DFT results

PET-OMat-S (machine-learned potential) run on La5Pb3S (P63/mcm), neutral Pb vacancy, 36-atom cell, from the pure elements finished: defect formation enthalpy ΔH_f = 2.5 eV
HSE06 run on W2RuPt (I4/mmm), neutral Pt vacancy, 32-atom cell, from the pure elements (remark: doubtful: it includes the strain energy of another functional's geometry) finished: defect formation enthalpy ΔH_f = 5.0 eV
PBEsol run on orthorhombic InZn₂Mg₅ (#69), neutral V_Mg (4-fold site), 32-atom cell, from the pure elements (remark: doubtful) finished: defect formation enthalpy ΔH_f = 1.1 eV
HSE06+D3(BJ) run on WMo2SnS8 (P-6m2), neutral S vacancy (site 1 of 4), 48-atom cell, from the pure elements (remark: doubtful: it includes the strain energy of another functional's geometry) finished: defect formation enthalpy ΔH_f = 4.5 eV
AM05 run on trigonal MoNb₂ZrN₄ (#156), neutral Nᵢ, 32-atom cell, from the pure elements (remark: doubtful: it includes the strain energy of another functional's geometry) finished: defect formation enthalpy ΔH_f = 2.8 eV
r2SCAN run on rhombohedral barium hafnium sulfide (#167), neutral V_Ba, 30-atom cell, from the pure elements finished: defect formation enthalpy ΔH_f = 8.0 eV
PET-MAD-S 1.6 (machine-learned potential) run on tetragonal Al₃Au₄ (#139), neutral Cᵢ, 35-atom cell, from the pure elements finished: defect formation enthalpy ΔH_f = 1.5 eV
SG4 run on orthorhombic W₁₄NbTa (#65), neutral Ta_W (site 4 of 6), 32-atom cell, from the pure elements (remark: doubtful: it includes the strain energy of another functional's geometry) finished: defect formation enthalpy ΔH_f = -0.4 eV